Computed values

compound & case & theory & remark & result \\
\hline
Pca2₁ ZrO$_{2}$ with 3.12% Mg on cation sites, compensated by vacancies on 1.56% of O sites & (001) epitaxial film, biaxial strain of +1%, alloy modelled by one Zr$_{31}$MgO$_{63}$ SQS, spatially uniform switching by oxygen transit through the metal planes, via Pbcm & PBEsol & not checked against measurements & switching barrier E$_{b}$ 133.5 meV per formula unit; energy of the polarization-reversed state with respect to the starting state, for a fixed dopant arrangement 0.0 meV per formula unit; P$_{s}$ = ΔP/2 along the c axis 66.6 μC cm⁻² \\
pristine Ni(111) & surface Ni atom (bonded to 9 Ni; level with the surface's top heavy atom; one of 16 alike) & r2SCAN ΔSCF on r2SCAN+rVV10 geometries & about the mean of a spin-split line & binding energy offset of the nickel 2p3/2 photoemission peak from the substrate's own peak -0.31 eV; initial-state Ni 2p3/2 chemical shift referenced to the substrate signal -0.25 eV; final-state term of ΔE$_{B}$(Ni 2p3/2) relative to the substrate peak -0.06 eV \\